Computed values

LAK on r2SCAN geometries predicts that an O atom (bonded to 2 In, 1 Ga and 1 Zn at 1.84 to 2.20 Å) in a-InGaZnO$_4$ obtained at a quenching rate of 270 K ps⁻¹ (melt-quench model no. 7, without defects) (remark: such values missed their lab check; a learned potential made the glass) has a nuclear quadrupole coupling constant C_Q of ¹⁷O of 2.80 MHz.
HSE06 on r2SCAN geometries predicts that an O atom (bonded to 2 In and 1 Zn; 2.99 Å from the defect) at an O vacancy holding one H (charge -1; as H on metal; the missing O was bonded to 1 In, 1 Ga and 2 Zn; nearest metals In at 1.4 Å, In at 2.1 Å, In at 2.1 Å, Zn at 3.0 Å and Ga at 3.4 Å) in a-In–Ga–Zn–O with cation ratio In:Ga:Zn = 4:2:3 (remark: such values missed their lab check; a learned potential made the glass; metals trap two of the electrons, and in HSE06 such forms are almost never as stable as charge +1) has a nuclear quadrupole coupling constant C_Q of ¹⁷O of 6.50 MHz.
r²SCAN gives an O atom (neighbours Zn at 1.93 Å (which has 4 O), Zn at 1.95 Å (4 O), Zn at 2.01 Å (5 O), In at 2.45 Å (4 O); 3.71 Å from the defect) at an O vacancy holding one H (charge -1; as H on metal; the missing O was bonded to 1 In, 1 Ga and 2 Zn; nearest metals Ga at 1.9 Å, Zn at 2.0 Å, Zn at 2.3 Å, In at 2.9 Å and Zn at 3.5 Å) in a-In–Ga–Zn–O with cation ratio In:Ga:Zn = 1:3:6 (remark: such values missed their lab check; a learned potential made the glass; it may ionize in a larger cell; metals trap two of the electrons, and in HSE06 such forms are almost never as stable as charge +1) a nuclear quadrupole coupling constant C_Q of ¹⁷O of -2.76 MHz and a η$_Q$ of 0.57.
r2SCAN with semicore states gives an O atom (bonded to 1 In and 2 Ga at 1.87 to 2.14 Å) in amorphous In-Ga oxide (In:Ga = 1:2) (defect-free, quenched sample 2) (remark: such values missed their lab check; a learned potential made the glass) a nuclear quadrupole coupling constant C_Q of ¹⁷O of 5.38 MHz.
LAK on r2SCAN geometries predicts that an O atom (bonded to 3 In and 1 Ga at 1.93 to 2.35 Å) in a-In–Ga–Zn–O with cation ratio In:Ga:Zn = 5:1:6 (melt-quench model no. 4, without defects) (remark: such values missed their lab check; a learned potential made the glass) has a nuclear quadrupole coupling constant C_Q of ¹⁷O of -2.13 MHz.
r2SCAN with semicore states gives an O atom (bonded to 3 In at 2.11 to 2.18 Å) in In$_2$O$_3$ (amorphous) (melt-quench model no. 1, without defects) (remark: such values missed their lab check; a learned potential made the glass) a nuclear quadrupole coupling constant C_Q of ¹⁷O of 4.49 MHz.
r²SCAN predicts that an O atom (bonded to 3 In and 1 Zn at 2.07 to 2.34 Å) in amorphous In-Zn oxide (In:Zn = 1:1) (defect-free, quenched sample 4) (remark: such values missed their lab check; a learned potential made the glass) has a nuclear quadrupole coupling constant C_Q of ¹⁷O of 2.47 MHz and a η$_Q$ of 0.30.